DFT results

- freestanding (001)-oriented HfO₂ thin film 6 cation layers thick, cut from the ferroelectric orthorhombic Pca2_1 phase, 1×2 slab, polar c axis, OH⁻ and H⁺ adsorbed on the positive and negative faces respectively, 3 of each per 52 Å² cell: r2SCAN+rVV10 (remark: not checked against measurements) energy of the crystal that it was cut from relative to the bulk monoclinic (P21/c) phase 44.8 meV per cation
- freestanding (001)-oriented Hf₀.₅Zr₀.₅O₂ thin film 6 cation layers thick, cut from the ferroelectric orthorhombic Pca2_1 phase, polar axis c, Hf and Zr in alternate planes, with 1 × (O replaced by NH) on each face per 26 Å² cell, faces named by its polarization as cut: PBEsol on r2SCAN+rVV10 geometries (remark: not checked against measurements) energy of the crystal that it was cut from relative to the bulk monoclinic (P21/c) phase 55.8 meV per cation
- freestanding (011)-oriented ZrO₂ thin film 7 cation layers thick, cut from the ferroelectric orthorhombic Pca2_1 phase, polar axis ∥ c, adsorbate-free: LDA on r2SCAN+rVV10 geometries (remark: not checked against measurements) energy of the crystal that it was cut from relative to the bulk monoclinic (P21/c) phase 40.1 meV per cation